vdW-DF-cx run on Al2Zn3Pd2 [No. 12], (001) face, 12.6 Å film finished: DOS within ~0.2 eV of E_F = 0.402 states/eV per atom